## V₂SnPtS₈ (P3m1, No. 156)
optB88-vdW results
net magnetic moment: 0.2 μB per atom

## Al5P3Sb2 (R3m), -1.5% biaxial strain in the (10-10) plane
HSE06 results
theoretical smallest direct gap: 1.062 eV
energy relative to the unstrained cell: 5.148 meV/atom
mean in-plane stress, positive in tension: -2.339 GPa

## RuCoGa₂ (P4/mmm, No. 123), fixed RuPtGa₂ cell
PBEsol results
density of states within about 0.2 eV of the Fermi level: 0.673 states/eV per atom
mean Fermi velocity: 3.555 10⁵ m/s
spin polarisation near the Fermi level: -39.66 %
largest spin moment on one atom: 0.415 μB
Drude plasma energy (mean over directions): 4.905 eV
Drude plasma energy (in the basal plane): 4.956 eV

## Lu₃ScC₂F₄ (Cm, No. 8)
r2SCAN+D3(BJ) results
remark: doubtful: it includes the strain energy of another functional's geometry
formation energy: -2.7 eV per atom

## KCoO₂ (P4/nmm, No. 129)
PET-OMat-S (machine-learned potential) results
remark: not the ground state
lowest optical phonon at the zone centre (negative if imaginary): 110.9 cm⁻¹

## Mg₄ZnHgO₆ (C2/m, No. 12)
r2SCAN results
theoretical band gap: 1.8 eV

## MnCoNiMg (F-43m, No. 216)
MS-PBEl results
formation energy: -0.1 eV per atom

## VFe₂Cu (I-4m2, No. 119)
MACE-MPA-0 (machine-learned potential) results
formation energy: 0.0 eV per atom

## V₅RuGe₂ (P-4m2, No. 115)
optB86b-vdW results
formation energy: -0.4 eV per atom

## AlSiTe₃ (C2/m, No. 12), biaxial ε∥ = +1.5%, (001) plane
LDA results
energy relative to the unstrained cell: 4.838 meV/atom
mean in-plane stress, positive in tension: 1.788 GPa

## MnInAl (P4₂/mmc, No. 131)
HSE06 results
remark: not the ground state
theoretical band gap: 0.0 eV

## SrCuGaN (P4/nmm, No. 129)
v2-sregTM results
remark: doubtful
density of states within about 0.2 eV of the Fermi level: 0.292 states/eV per atom

## PtGeSi (F-43m)
r2SCAN results
density: 9.700 g/cm³
mean distance to the nearest neighbour: 2.543 Å
lattice constant a: 5.873 Å
mean distance from the Ge site to its 4 nearest neighbours: 2.543 Å

## Nb₄InB₂P (P-6m2, No. 187)
LDA (VWN) results
density of states within about 0.2 eV of the Fermi level: 0.250 states/eV per atom

## Sr₂Ag (Pnnm, No. 58)
AM05 results
density of states within about 0.2 eV of the Fermi level: 0.702 states/eV per atom

## TlCu₃S₂ (P-3m1, No. 164)
r2SCAN results
remark: doubtful: two programs disagree under PBEsol
lowest optical phonon at the zone centre (negative if imaginary): 42.79 cm⁻¹

## BeZnSeTe (Pmm2, No. 25), +1% strain applied along the [001] axis
rMS-RPBEl results
theoretical smallest direct gap: 1.712 eV

## Cs2TeO4 (I-42m)
PBEsol results
formation energy: -1.4 eV per atom

## AgScZr₂ (P4mm, No. 99)
PBEsol results
resistivity at 300 K: 57 μΩ cm

## A15 Nb3Sn (Pm-3n), +2% uniaxial strain along [111], other dimensions held
r2SCAN results
mean distance to the nearest neighbour: 2.749 Å
shortest distance from Nb to its first shell of neighbours: 2.670 Å
longest distance from Nb to its first shell of neighbours: 3.322 Å

## MnAs₂ (Pnnm, No. 58)
HSE06 results
remark: doubtful: the cell isn't fully relaxed
density of states within about 0.2 eV of the Fermi level: 0.307 states/eV per atom
spin polarisation near the Fermi level: 25.34 %
largest spin moment on one atom: 3.179 μB

## Ba₂ScO₃F (P4/nmm, No. 129)
HSEsol results
theoretical band gap: 5.0 eV

## LuZr3 (P-6m2)
PBEsol results
resistivity times mean free path, ρλ (in the basal plane): 15.62 10⁻¹⁶ Ω m²
Poisson's ratio (Hill average): 0.283
longitudinal speed of sound in a polycrystal: 4.187 km/s
transverse speed of sound in a polycrystal: 2.304 km/s
elastic Debye temperature: 267.2 K

## HfNbCS (P-6m2, No. 187)
vdW-DF2 results
density of states within about 0.2 eV of the Fermi level: 0.386 states/eV per atom